Computed values

At the DFT-r2SCAN level, a LaFe4Al8(110) slab [I4/mmm] (terminated by half a layer of LaFe2, with 2 Al beneath) shows a displacement of surface lanthanum atoms away from the middle of the slab of 0.05 angstrom and a displacement of surface iron atoms away from the middle of the slab of -0.20 angstrom. At the DFT-r2SCAN level, a Sr3CuIrO6(010) slab [C2/c] (Sr2O2-terminated, with Sr beneath) shows a displacement of surface strontium atoms away from the middle of the slab of -0.15 angstrom and a displacement of surface oxygen atoms away from the middle of the slab of -0.02 angstrom. At the r2SCAN+rVV10 level, the (102) surface of BaMgBiF [P4/nmm] (ending in MgF over Bi) shows a displacement of surface magnesium atoms away from the middle of the slab of -0.15 angstrom and a displacement of surface fluorine atoms away from the middle of the slab of -0.17 angstrom. According to DFT-r2SCAN, a BiCuPdS3(100) slab [P212121] (Bi-terminated, with half a layer of S, Bi, Cu, 2 Pd, Cu and 6 S beneath) has a displacement of surface bismuth atoms away from the middle of the slab of -0.23 angstrom.